{"formula": "monoclinic Zr₂HfWN₄", "sg": "C2/m, monoclinic", "xc": "r2SCAN", "mean distance from the Hf site to its 6 nearest neighbours [Å]": 2.195}
{"formula": "trigonal MgHfF₆", "sg": "P3̄1c, trigonal", "xc": "r2SCAN", "remark": "doubtful: two programs disagree under PBEsol", "mean distance from the Hf site to its 6 nearest neighbours [Å]": 1.994}
{"formula": "monoclinic TaHf₂Se₆", "sg": "C2/m, monoclinic", "xc": "r2SCAN+D3(BJ)", "mean distance from the Hf site to its 6 nearest neighbours [Å]": 2.659}
{"formula": "HfTa2Se4", "sg": "C2/m", "xc": "r2SCAN", "mean distance from the Hf site to its 6 nearest neighbours [Å]": 2.689}
{"formula": "Y2Ag2HfZrS8", "sg": "C2/m", "xc": "HSE06", "mean distance from the Hf site to its 6 nearest neighbours [Å]": 2.554}
{"formula": "monoclinic HfW₂TaC₄", "sg": "C2/m, monoclinic", "xc": "r2SCAN", "mean distance from the Hf site to its 6 nearest neighbours [Å]": 2.254}
{"formula": "monoclinic Zr₂Hf₂S₇Se", "sg": "Cm, monoclinic", "xc": "r2SCAN", "mean distance from the Hf site to its 6 nearest neighbours [Å]": 2.555}
{"formula": "monoclinic HfSnPt₂S₈", "sg": "P2/m, monoclinic", "xc": "r2SCAN+rVV10", "mean distance from the Hf site to its 6 nearest neighbours [Å]": 2.543}